Simulation summary

AgSeO3 [P2_1/m, No. 11], +3% (001) biaxial strain by DFT (r2SCAN) -> total energy per atom referenced to zero strain 8.659 meV atom⁻¹, mean in-plane stress (negative in compression) 3.508 GPa
2H-tungsten diselenide [P6_3/mmc, No. 194], shear strain of +4.5% between the [11-20] and [0001] directions by r²SCAN+D3(BJ) -> total energy per atom referenced to zero strain 2.107 meV atom⁻¹, stress in shear 0.688 GPa